MACE-MPA-0+D3(BJ) (machine-learned potential) predicts that InGa<sub>3</sub>Se<sub>2</sub>S<sub>2</sub> in P3m1, no. 156 has an energy of formation of -0.62 eV/atom.
GW (G₀W₀@PBE) predicts that W<sub>4</sub>S<sub>3</sub>Se<sub>5</sub> in Pm, no. 6 (+3.6% shear deformation between [010] and [001]) has a calculated band gap of 1.13 eV.
SCAN gives SnSi<sub>3</sub>Ge<sub>4</sub> in Cc, no. 9 (remark: doubtful: it includes the strain energy of another functional's geometry) an energy of formation of 0.09 eV/atom.
revPBE gives Sn<sub>2</sub>TeSe in P4/mmm, no. 123 a calculated band gap of 0.00 eV.
PBE0@PBE predicts that SnC<sub>3</sub> in P-4m2, no. 115 (+1.6% axial strain along [001] at fixed cross-section) has a calculated smallest direct gap of 2.181 eV.
WC predicts that C11b TaNi<sub>2</sub> has a calculated band gap of 0.00 eV.
PBE+U predicts that CoFe<sub>2</sub>V<sub>2</sub>O<sub>8</sub> in Cmce, no. 64 has a largest spin moment on one atom of 3.720 μB.
GFN1-xTB (tight binding) gives B<sub>4</sub>N<sub>3</sub>As in P3m1, no. 156 a calculated smallest direct gap of 1.158 eV.
PBE predicts that Mn<sub>2</sub>Ni in I4/mmm, no. 139 (remark: not the ground state; without LO-TO splitting) has a top optical phonon of 288 cm-1.
PBE predicts that double perovskite strontium gallium tantalate in Fm-3m, no. 225 has a mean electron mass of 1.14 m_e.
PBE gives PbFCl-type LaOI in P4/nmm a lowest optical phonon at the zone centre (negative if imaginary) of 49.01 cm⁻¹, a mean electronic relative permittivity of 4.245, a long-wavelength refractive index (mean over directions) of 2.060 and a birefringence (extraordinary less ordinary index) of -0.266.
LDA gives NbMoN<sub>2</sub> in P-3m1, no. 164 a density of states within about 0.2 eV of the Fermi level of 0.394 states/eV per atom and a mean Fermi velocity of 6.087 10⁵ m/s.
PBEsol gives Y2FeCo3B4 in C222 (+3.6% uniaxial strain along [001], other dimensions held) a mean distance to the nearest neighbour of 2.166 Å, a shortest distance from B to its first shell of neighbours of 1.978 Å and a longest distance from B to its first shell of neighbours of 2.010 Å.
r²SCAN predicts that AgAlW2O8 in P2/c has a calculated band gap of 2.43 eV.
LDA predicts that TlAlSe<sub>2</sub> in I4/mcm, no. 140 (under biaxial strain of +2.25% in the (100) plane, other dimensions fixed) has an energy relative to the unstrained cell of 7.157 meV/atom and a mean in-plane stress, positive in tension of 2.087 GPa.
PBE gives TiVCu<sub>2</sub> in Pmm2, no. 25 an energy of formation of 0.13 eV/atom.
r²SCAN gives Co<sub>4</sub>GeSi<sub>3</sub> in R3, no. 146 (-1% isotropic strain within the (0001) plane) a volume of 10.8 Å³/atom.
LDA (VWN) gives an isolated sheet of MoZrTaTe<sub>6</sub> a calculated band gap of 0.00 eV.
PBEsol predicts that Hf3TiN4 in Cmmm has a volume of 10.9 Å³/atom.
PBEsol gives Ba<sub>3</sub>TaTi<sub>2</sub>O<sub>9</sub> in P4/mmm, no. 123 (P = 9 GPa) a volume of 12.4 Å³/atom.
PBE predicts that NbV<sub>3</sub>O<sub>8</sub> in Cmmm, no. 65 (+4.5% shear deformation between [001] and [100]) has a net moment of 0.33 μB/atom.
MACE-MPA-0 (machine-learned potential) predicts that Pt7Si4 in Imm2 (at 2 GPa) has a volume of 14.8 Å³/atom.
SCAN gives SnPbSTe in Pmn21 a mean electron mass of 0.22 m_e.
PET-OMAD-S (machine-learned potential) predicts that tungsten trioxide (WO<sub>3</sub>) in P-42<sub>1</sub>m, no. 113 (+1.2% isotropic strain within the (001) plane) has an energy relative to the unstrained cell of 2.296 meV/atom and a mean in-plane stress, positive in tension of 1.986 GPa.